{"formula": "aminated monoclinic HfO2(001) (bridging NH2: 3.8 nm⁻², bridging OH: 3.8 nm⁻²)", "case": "O atom (bonded to C, and to Hf of the surface; accepting an H bond from O) of intact adsorbed hexafluoroacetylacetone (enol), coverage 0.95 per nm²", "xc": "HSE06 ΔSCF on r²SCAN+rVV10 geometries", "remark": "its lab check passed, but had no case like this; the surface is metastable, as it has a lower form; at best metastable, as a reacted form is lower; a bond of the surface opens", "core-level O 1s binding energy (from the vacuum level of the adsorbate-free surface, calibrated to one measured line) [eV]": 535.40, "core-level O 1s binding-energy shift (relative to the substrate's own line) [eV]": 0.70}